DFT results

Within DFT-LDA, a substitutional Co impurity at the Sn site in NaCl-type SnSe (3.7% Co doping) (remark: doubtful: the moment doesn't fit the electron count, so bands are partly filled on this k-mesh) is found to have a net spin moment of the cell of 2.836 μB and a largest spin moment on one atom of 2.001 μB.
Within GGA-PBEsol, Se substituting for Ga in α-Ga2O3 (space group R-3c) (1 in 16) is found to have a net spin moment of the cell of 1 μB and a largest spin moment on one atom of 0.309 μB.